Computed values

PBEsol+DMFT gives fcc Co a largest lasting moment of a d shell in the paramagnet of 0.620 μB and a largest instantaneous moment of a d shell of 1.580 μB.